Calculated properties

ZnGa2SiAs4 (I-42m)
functional: hybrid DFT (HSE06)
a: 5.658 Å
unit-cell parameter c: 11.15 Å
mass per unit volume: 4.956 g/cm3
avg. NN distance rNN: 2.403 Å
shortest Si–neighbor distance in the first coordination shell: 2.367 Å
maximum distance from Si to its first-shell neighbors: 2.367 Å

orthorhombic LaLu₃S₄F₄ (Imm2)
functional: DFT (r2SCAN)
a: 3.936 Å
length of lattice vector b: 15.16 Å
unit-cell parameter c: 6.807 Å
mass per unit volume: 7.100 g/cm3
avg. NN distance rNN: 2.445 Å

hexagonal Ca₂Cu₂AsSb (P6̄m2)
functional: DFT (r2SCAN)
a: 4.305 Å
unit-cell parameter c: 8.093 Å
mass per unit volume: 5.164 g/cm3
avg. NN distance rNN: 2.708 Å
shortest Sb–neighbor distance in the first coordination shell: 2.485 Å
maximum distance from Sb to its first-shell neighbors: 2.485 Å

hexagonal HfTaNi₆ intermetallic (P6̄m2)
functional: DFT (r2SCAN)
a: 5.157 Å
unit-cell parameter c: 4.259 Å
mass per unit volume: 12.05 g/cm3
avg. NN distance rNN: 2.500 Å